Calculated properties

N diffusion along the Σ13 (431)[-111] symmetric tilt grain boundary in bcc Mo by RPBE (remark: the same calculation in r2SCAN missed its lab check) → segregation energy from its most stable site in bulk Mo (negative if bound) -1.52 eV